Calculated properties

Task: estimate the detailed balance with unit sticking on rev-vdW-DF2 result for Ir(C2H4)2Cp adsorbed on Ir(211) (remark: this method missed its lab check on binding energies; an adsorbate's ring lies on the surface, and has nearly left its metal; some starts fell apart, so it may be short-lived).
Answer: log₁₀ of the desorption rate coefficient in s⁻¹ at 200 °C -34.6, log₁₀ of the desorption rate coefficient in s⁻¹ at 300 °C -25.3 and log₁₀ of the desorption rate coefficient in s⁻¹ at 400 °C -18.8

Q: What does detailed balance with unit sticking on rev-vdW-DF2 give for cyclic C(CHCH₃)CHCHCHCH adsorbed on Al-terminated Ni₂Al₃(101̄1) (remark: this method missed its lab check on binding energies)?
A: The log₁₀ of the desorption rate coefficient in s⁻¹ at 200 °C is -11.6, the log₁₀ of the desorption rate coefficient in s⁻¹ at 300 °C is -6.4 and the log₁₀ of the desorption rate coefficient in s⁻¹ at 400 °C is -2.8.

Q: What does detailed balance with unit sticking on optB88-vdW//rev-vdW-DF2 give for AlH₂I adsorbed on the Al/Cu-terminated (101) surface of θ-CuAl₂ (remark: the same calculation in rev-vdW-DF2 missed its lab check on binding energies)?
A: The log₁₀ of the desorption rate coefficient in s⁻¹ at 200 °C is 1.1, the log₁₀ of the desorption rate coefficient in s⁻¹ at 300 °C is 3.9 and the log₁₀ of the desorption rate coefficient in s⁻¹ at 400 °C is 5.8.

Task: estimate the detailed balance with unit sticking on r²SCAN+rVV10//rev-vdW-DF2 result for cyclo[CH₂CH₂CH₂CH₂CH₂](ads) on RuAl(110), Al/Ru-terminated (remark: the same calculation in rev-vdW-DF2 missed its lab check on binding energies; the slab's lower magnetic state isn't used).
Answer: log₁₀ of the desorption rate coefficient in s⁻¹ at 200 °C 7.9, log₁₀ of the desorption rate coefficient in s⁻¹ at 300 °C 9.4 and log₁₀ of the desorption rate coefficient in s⁻¹ at 400 °C 10.4

Task: estimate the detailed balance with unit sticking on rev-vdW-DF2 result for adsorbed C₂H₆ on the Al/Cu-terminated (001) facet of the η2 phase of CuAl (lattice parameters a > c > b) (remark: this method missed its lab check on binding energies).
Answer: log₁₀ of the desorption rate coefficient in s⁻¹ at 200 °C 11.7, log₁₀ of the desorption rate coefficient in s⁻¹ at 300 °C 11.9 and log₁₀ of the desorption rate coefficient in s⁻¹ at 400 °C 12.1

Q: What does detailed balance with unit sticking on r²SCAN+rVV10//rev-vdW-DF2 give for Al(N(CH3)2)2Cp adsorbed on Al-terminated D023-ZrAl3(110) (remark: the same calculation in rev-vdW-DF2 missed its lab check on binding energies)?
A: The log₁₀ of the desorption rate coefficient in s⁻¹ at 200 °C is -12.2, the log₁₀ of the desorption rate coefficient in s⁻¹ at 300 °C is -6.4 and the log₁₀ of the desorption rate coefficient in s⁻¹ at 400 °C is -2.4.

Q: What does detailed balance with unit sticking on r²SCAN+rVV10//rev-vdW-DF2 give for CH₂CHCCH(ads) on NiAl(100) with Al termination (remark: the same calculation in rev-vdW-DF2 missed its lab check on binding energies)?
A: The log₁₀ of the desorption rate coefficient in s⁻¹ at 200 °C is -23.9, the log₁₀ of the desorption rate coefficient in s⁻¹ at 300 °C is -16.4 and the log₁₀ of the desorption rate coefficient in s⁻¹ at 400 °C is -11.1.